Computed values

La3FeGaS7 (P63) was studied in r2SCAN, where its average Bader charge of La equals 1.95 e, its average Bader charge of Fe equals 1.08 e, its average Bader charge of Ga equals 1.31 e and its average Bader charge of S equals -1.18 e.
tetragonal Ca2Au7In (P-4m2) was studied in r2SCAN, where its imaginary part of the interband dielectric function at 3 eV equals 7.0 and its imaginary part of the interband dielectric function at 5 eV equals 5.4.
Within r2SCAN+rVV10, monoclinic Rb3MnS3 (P21/c) is found to have a hull distance of 24 meV atom⁻¹, a cohesive energy Ec of 3.42 eV per atom and a density of 3.24 g/cm3.
Within HSE06, monoclinic K(HF)(H2PO4) (P21/c) is found to have a calculated energy band gap of 7.71 eV.
orthorhombic La2SnP (Cmcm) was studied in r2SCAN+rVV10, where its imaginary part of the interband dielectric function at 3 eV equals 12 and its imaginary part of the interband dielectric function at 5 eV equals 6.9.
triclinic Mg3BiSb (P-1) was studied in r2SCAN shifted to the HSE06 gap + spin-orbit coupling, where its real part of the refractive index for E ∥ a at 589 nm equals 3.71, its refractive index at 589 nm at 39° to the c axis equals 3.78 and its index of refraction at 589 nm along a principal axis tilted 33° from b equals 4.08.
Within r2SCAN, Ag5AuZn6 (Immm) is found to have an absorption cross section per particle volume (C_abs/V) for a small sphere immersed in water, 400 to 700 nm of 22 μm²/μm³ and an absorption cross section per particle volume (C_abs/V) for a small sphere immersed in water, 700 to 1350 nm of 0.64 μm²/μm³.
hexagonal CrMoSe2S2 (P-6m2) was studied in r2SCAN+rVV10, where its modulus of the molybdenum nuclear quadrupole coupling e²Qq/h equals 4.41 MHz, its highest pure quadrupole resonance frequency of molybdenum equals 1.32 MHz, its electric field gradient Vzz at Se equals -13.1 ×10²¹ V/m², its selenium electric field gradient (EFG) asymmetry parameter equals 0.13, its electric field gradient Vzz at S equals -5.70 ×10²¹ V/m² and its sulfur electric field gradient (EFG) asymmetry parameter equals 0.00.
Within r2SCAN+U+rVV10 shifted to the HSE06 gap, orthorhombic Rb2MoI5Br (Fmm2) is found to have a calculated optical absorption onset relative to Eg of 0.00 eV, a direct optical absorption onset E_onset at 10 μm⁻¹ of 0.44 eV, an α_dir(589 nm) of 2.3 per μm and a theoretical maximum power conversion efficiency of a 0.5 μm thick solar cell from direct absorption of 0.9 %.
Within r2SCAN, tetragonal Rh2TaGa (I4/mmm) is found to have an electric field gradient Vzz at Ga of 2.15 ×10²¹ V/m², a gallium electric field gradient (EFG) asymmetry parameter of 0.00, a modulus of the gallium nuclear quadrupole coupling e²Qq/h of 8.89 MHz and a highest pure quadrupole resonance frequency of gallium of 4.45 MHz.
monoclinic RbAgHfSeS2 (P21/m) was studied in r2SCAN+rVV10, where its Hf–S nearest-neighbor distance equals 2.50 angstrom, its Ag–Se nearest-neighbor distance equals 2.58 angstrom and its Rb–S nearest-neighbor distance equals 3.31 angstrom.
orthorhombic Sr2IrPtAl4 (Amm2) was studied in r2SCAN, where its width of the hyperbolic frequency range equals 0.00 eV and its average interband contribution to Im(ε) in the 800–2500 nm range equals 29.
monoclinic Y3GaOS (P21/m) was studied in r2SCAN, where its absorption cross section per particle volume (C_abs/V) for a small sphere immersed in water, 400 to 700 nm equals 25 μm²/μm³ and its absorption cross section per particle volume (C_abs/V) for a small sphere immersed in water, 700 to 1350 nm equals 7.9 μm²/μm³.
HfTi2NiPd3As4 (Pm) was studied in r2SCAN, where its formation energy from the elements equals -0.76 eV per atom.
monoclinic Zr5Co4 (C2/m) was studied in r2SCAN, where its 4d-projected electron count per Zr site in the occupied bands equals 3.1, its barycentre of the filled part of the Zr 4d band referenced to the Fermi energy equals -2.08 eV, its 3d-projected electron count per Co site in the occupied bands equals 7.9 and its barycentre of the filled part of the Co 3d band referenced to the Fermi energy equals -1.95 eV.
Within r2SCAN, CsAlSi3O8 (P-1) is found to have a me* (DOS) of 0.48 mₑ, an electron effective density of states (Nc) at 300 K of 8.3e+18 cm⁻³, an energy separation to the next conduction band of 1.80 eV, an effective mass of holes of 16 mₑ, a hole DOS mass mdh of 13 mₑ and a Nv at 300 K of 1.2e+21 cm⁻³.
tetragonal Sr2IrAgN (P4/mmm) was studied in r2SCAN, where its DOS at the Fermi level equals 0.37 per eV per atom.
Within r2SCAN+rVV10, monoclinic Sr2LaYS4 (P2/m) is found to have an imaginary part of the interband dielectric function at 3 eV of 0.66 and an imaginary part of the interband dielectric function at 5 eV of 3.4.
tetragonal Zn3CoFe8O16 (P-4m2) was studied in r2SCAN+U, where its net magnetization equals 0.00 Bohr magnetons per atom.
Within r2SCAN, orthorhombic HfZr2Ni3Al3 (Amm2) is found to have a total DOS at the Fermi energy calculated with SOC of 0.37 per eV per atom and a cohesive energy Ec including the spin-orbit interaction of 5.31 eV per atom.
monoclinic C4H14ClErO9 (C2/c) was studied in r2SCAN+rVV10, where its electric field gradient Vzz at Cl equals 2.21 ×10²¹ V/m², its chlorine electric field gradient (EFG) asymmetry parameter equals 0.27, its modulus of the chlorine nuclear quadrupole coupling e²Qq/h equals 4.37 MHz and its highest pure quadrupole resonance frequency of chlorine equals 2.21 MHz.
Within r2SCAN, tetragonal Ba2MgAu3Ga4 (P-4m2) is found to have a 5p-projected electron count per Ba site in the occupied bands of 6.0, a barycentre of the filled part of the Ba 5p band referenced to the Fermi energy of -13.41 eV, a 5d-projected electron count per Au site in the occupied bands of 9.6, a barycentre of the filled part of the Au 5d band referenced to the Fermi energy of -4.82 eV, a 4s-projected electron count per Ga site in the occupied bands of 1.5 and a barycentre of the filled part of the Ga 4s band referenced to the Fermi energy of -5.98 eV.
CsKFe2S4 (C2) was studied in r2SCAN+rVV10, where its average Bader charge of Cs equals 0.81 e, its average Bader charge of K equals 0.86 e, its average Bader charge of Fe equals 1.10 e and its average Bader charge of S equals -0.97 e.
tetragonal V2Co9Zn (P4/mmm) was studied in r2SCAN, where its V 3d partial density of states at the Fermi level per eV per V atom equals 0.34, its Co 3d partial density of states at the Fermi level per eV per Co atom equals 0.91 and its Zn 3d partial density of states at the Fermi level per eV per Zn atom equals 0.013.
Within r2SCAN, orthorhombic BaCu2Zn5 (Immm) is found to have a bare conduction-electron plasma energy Ep of 5.52 eV, a minimum Drude plasma frequency over polarization directions of 4.68 eV, a lowest-energy plasmon of 10.71 eV, a quasi-static Q_LSPR (−ε1/ε2) at 633 nm of 1.2, a solar absorptance αs (opaque) of 24 % and a visible light transmittance of a 10 nm film of 29 %.
Within r2SCAN, BaNi2Ge2 (Cmcm) is found to have a mean Ba Bader volume of 27.4 Å3, a mean Ni Bader volume of 15.2 Å3 and a mean Ge Bader volume of 22.5 Å3.
Within r2SCAN, tetragonal ordered Hf0.5Zr0.5NbGe (I4mm) is found to have a bulk elastic modulus of 155 GPa.
rhombohedral LaPd6Al12 (R-3m) was studied in r2SCAN, where its Pd–Al nearest-neighbor distance equals 2.48 angstrom and its La–Al nearest-neighbor distance equals 3.26 angstrom.
Within r2SCAN shifted to the HSE06 gap, RbNaBi2O4 (C2) is found to have a direct optical absorption onset E_onset at 1 μm⁻¹ of 3.27 eV, a calculated optical absorption onset relative to Eg of 0.18 eV, a direct optical absorption onset E_onset at 10 μm⁻¹ of 4.16 eV, an α_dir(589 nm) of 0.00 per μm and a theoretical maximum power conversion efficiency of a 0.5 μm thick solar cell from direct absorption of 2.3 %.
Within r2SCAN, Pt2MnGa (P4/mmm) is found to have a Pt 5d partial density of states at the Fermi level per eV per Pt atom of 0.13, a Mn 3d partial density of states at the Fermi level per eV per Mn atom of 0.17, a Ga 4s partial density of states at the Fermi level per eV per Ga atom of 0.059 and a Ga 4p partial density of states at the Fermi level per eV per Ga atom of 0.18.
Within r2SCAN, orthorhombic ScRh3Si2 (Imma) is found to have a bulk elastic modulus of 179 GPa.
Within HSE06, orthorhombic Ba2Fe2N3 (Cmce) is found to have a calculated energy band gap of 0.00 eV.